First-principles data

Mo2SSeTe2 (space group Pm) / rVV10 / wavenumber of the lowest-lying optical phonon at the Brillouin zone centre (negative if imaginary) 99.43 cm^-1
NbCs2F4 (space group I4/mmm) / PET-MAD-S 1.6 (machine-learned potential) / wavenumber of the lowest-lying optical phonon at the Brillouin zone centre (negative if imaginary) 34.57 cm^-1
PbO2 (space group I4/m), -4.5% uniaxial strain along [110], other dimensions held / HSE06 / wavenumber of the lowest-lying optical phonon at the Brillouin zone centre (negative if imaginary) 45.41 cm^-1
Ga3InAsSb3 (space group R3m) / PET-OMAD-S (machine-learned potential) / wavenumber of the lowest-lying optical phonon at the Brillouin zone centre (negative if imaginary) 29.86 cm^-1
Sc2MgSiN4 (space group I-42m) / r²SCAN / wavenumber of the lowest-lying optical phonon at the Brillouin zone centre (negative if imaginary) 256.0 cm^-1 / mean electronic dielectric constant ε_∞ 5.362 / long-wavelength refractive index n_∞ averaged over polarisation directions 2.316 / optical anisotropy Δn (n_e − n_o) 0.032
AlGaInP3 (space group Cmc21) / PBEsol / wavenumber of the lowest-lying optical phonon at the Brillouin zone centre (negative if imaginary) 51.49 cm^-1
K2Sn2PSb (space group P3m1), on the lattice of Rb2Sn2PSb / LDA / wavenumber of the lowest-lying optical phonon at the Brillouin zone centre (negative if imaginary) 32.15 cm^-1
GeCO2Cl (space group C2/m), on the lattice of PbCO2Cl / r²SCAN / wavenumber of the lowest-lying optical phonon at the Brillouin zone centre (negative if imaginary) 51.38 cm^-1 / mean electronic dielectric constant ε_∞ 3.473 / long-wavelength refractive index n_∞ averaged over polarisation directions 1.863
Al2CsKSi2 (space group P4mm) / SevenNet-0 (machine-learned potential) (remark: doubtful: it relaxed to a cell whose proportions differ from the given one's by over 8%) / wavenumber of the lowest-lying optical phonon at the Brillouin zone centre (negative if imaginary) 36.48 cm^-1
In2AlP2As (space group I-4m2), -0.8% biaxial strain in the (001) plane / PBEsol / wavenumber of the lowest-lying optical phonon at the Brillouin zone centre (negative if imaginary) 52.94 cm^-1 / lattice thermal conductivity (κ_xx + κ_yy + κ_zz)/3 at room temperature 18.34 W/m-K / in-plane (⊥ c) lattice thermal conductivity at room temperature 21.09 W/m-K / average lattice thermal conductivity of the isotopically pure crystal at room temperature 18.36 W/m-K
In2AgLi (space group Fm-3m) / vdW-DF / wavenumber of the lowest-lying optical phonon at the Brillouin zone centre (negative if imaginary) 67.75 cm^-1
MgBaAsH (space group P3m1) / PET-OMat-S (machine-learned potential) / wavenumber of the lowest-lying optical phonon at the Brillouin zone centre (negative if imaginary) 83.89 cm^-1